Calculated properties

Formula	Space group	System	Functional	Remark	Specific surface energy [J/m²]
(100)-oriented Cd3Zn3S4Se2 surface	C2, No. 5	film thickness 12.1 Å	rev-vdW-DF2	doubtful: it includes the strain energy of another functional's geometry	0.46